{"compound": "Al2MgO4 spinel", "system": "uniaxial [111] strain of -3%", "method": "WC", "theoretical band gap Eg [eV]": 5.23}
{"compound": "HfTaTi2N4", "space_group": "Cmmm", "method": "WC", "theoretical band gap Eg [eV]": 0.00}
{"compound": "BiLiRb2", "space_group": "Cmcm", "system": "(001) biaxial strain, ε∥ = +2%, ε⊥ = 0", "method": "DFT (LDA)", "remark": "doubtful: the k-points may have missed a band edge, or a crossing of bands", "theoretical band gap Eg [eV]": 0.39}
{"compound": "CaYPt4Zn2", "space_group": "P-6m2", "method": "HSE12s", "theoretical band gap Eg [eV]": 0.00}
{"compound": "AuAgZn8", "space_group": "P2/m", "method": "PBEsol+SOC", "theoretical band gap Eg [eV]": 0.00}
{"compound": "cotunnite HfO2", "space_group": "Pnma", "system": "under biaxial strain of +1.2% in the (001) plane", "method": "RS-DDH", "theoretical band gap Eg [eV]": 5.19, "measured": "HfO2 (phase not stated): band gap = 6.0 eV (gate oxide)"}
{"compound": "BiCaO2I", "space_group": "I4mm", "method": "DD-r2SCANH", "theoretical band gap Eg [eV]": 3.47}
{"compound": "MoMgTeO6", "space_group": "P312", "system": "using the MgMnTeO6 cell parameters", "method": "HSEsol", "theoretical band gap Eg [eV]": 1.13}